## calcium chromite (P2₁/m)
r²SCAN+U results
net magnetic moment μ: 0.00 μB/atom

## Al₂MgGeO₆ (R3)
DFT (r2SCAN) results
net magnetic moment μ: 0.00 μB/atom

## Ba-122 (I4/mmm)
DFT (r2SCAN) results
net magnetic moment μ: 0.00 μB/atom

## cubic perovskite TlMnCl3 (Pm-3m)
HSE06+D3 results
net magnetic moment μ: 0.00 μB/atom

## gadolinium oxyfluoride (Pnma)
DFT-PBE results
net magnetic moment μ: 0.00 μB/atom

## LiTl2F3 (Cmcm)
HSEsol results
net magnetic moment μ: 0.00 μB/atom

## Mo₃Ba₄O₁₃ (I-43m)
DFT-PBE results
net magnetic moment μ: 0.00 μB/atom

## holmium bismuthide (Fm-3m)
DFT-PBE results
remark: 4f moments left out
net magnetic moment μ: 0.00 μB/atom

## VRb₃Cl₆ (R-3m)
r²SCAN+U results
net magnetic moment μ: 0.00 μB/atom

## Rb3NaO (Pm-3m)
DFT (r2SCAN) results
net magnetic moment μ: 0.00 μB/atom

## Be₂Sb₂O₇ (P-1)
DFT (r2SCAN) results
net magnetic moment μ: 0.00 μB/atom

## FeSrOSe (P6₃mc)
r²SCAN+rVV10 results
net magnetic moment μ: 0.00 μB/atom